First-principles data

tin hexaselenohypodiphosphate (Sn2P2Se6) [P2_1/c] was studied in r2SCAN+rVV10 with independent particles and HSE06's gap, at long wavelengths, where its long-wave birefringence by independent particles equals 0.083 and its long-wave refractive index by independent particles equals 3.15. alpha-sodium metathioantimonite was studied in r2SCAN+rVV10 with independent particles and HSE06's gap, at long wavelengths, where its long-wave birefringence by independent particles equals 0.404 and its long-wave refractive index by independent particles equals 2.79. Within r2SCAN with independent particles and G0W0's gap, at long wavelengths, AlTiO3I [R-3] is found to have a long-wave birefringence by independent particles of 0.097 and a long-wave refractive index by independent particles of 1.81. Ca3SnH2 [Cmcm] was studied in r2SCAN with independent particles and r2SCAN's gap, at long wavelengths, where its long-wave birefringence by independent particles equals 0.264 and its long-wave refractive index by independent particles equals 3.48. Within r2SCAN with independent particles and HSE06's gap, at long wavelengths, MgInF3 [Pm-3m] is found to have a long-wave birefringence by independent particles of 0.000 and a long-wave refractive index by independent particles of 1.88. Ba3B2S6 [R-3c] was studied in r2SCAN+rVV10 with independent particles and HSE06's gap, at long wavelengths, where its long-wave birefringence by independent particles equals 0.288 and its long-wave refractive index by independent particles equals 2.11. Rb2CuTaS4 [Fddd] was studied in r2SCAN with independent particles and HSE06's gap, at long wavelengths, where its long-wave birefringence by independent particles equals 0.192 and its long-wave refractive index by independent particles equals 2.10. Within r2SCAN+rVV10 with independent particles and HSE06's gap, at long wavelengths, Si3Cl4F4 [Cc] is found to have a long-wave birefringence by independent particles of 0.099 and a long-wave refractive index by independent particles of 1.69. Within r2SCAN with independent particles and G0W0's gap, at long wavelengths, BaGaSnH [P3m1] is found to have a long-wave birefringence by independent particles of 0.856 and a long-wave refractive index by independent particles of 3.79. LiMoAsO6 [R3] was studied in r2SCAN with independent particles and HSE06's gap, at long wavelengths, where its long-wave birefringence by independent particles equals 0.008 and its long-wave refractive index by independent particles equals 2.42. Within r2SCAN with independent particles and HSE06's gap, at long wavelengths, RbBr2Cl [R3m] is found to have a long-wave birefringence by independent particles of 0.888 and a long-wave refractive index by independent particles of 1.95. Si2P4O3F2 [P-1] was studied in r2SCAN+rVV10 with independent particles and HSE06's gap, at long wavelengths, where its long-wave birefringence by independent particles equals 0.506 and its long-wave refractive index by independent particles equals 2.34. InSn8 [Imma] was studied in r2SCAN+rVV10 with independent particles and HSE06's gap, at long wavelengths, where its long-wave birefringence by independent particles equals 0.137 and its long-wave refractive index by independent particles equals 4.22. Within r2SCAN+rVV10 with independent particles and HSE06's gap, at long wavelengths, β-tetraphosphorus pentasulfide is found to have a long-wave birefringence by independent particles of 0.216 and a long-wave refractive index by independent particles of 2.49. Within r2SCAN with independent particles and HSE06's gap, at long wavelengths, B4P4N4Se3 [C2/m] is found to have a long-wave birefringence by independent particles of 0.088 and a long-wave refractive index by independent particles of 2.10. β-tin(II) tungstate was studied in r2SCAN+rVV10 with independent particles and HSE06's gap, at long wavelengths, where its long-wave birefringence by independent particles equals 0.000 and its long-wave refractive index by independent particles equals 2.11.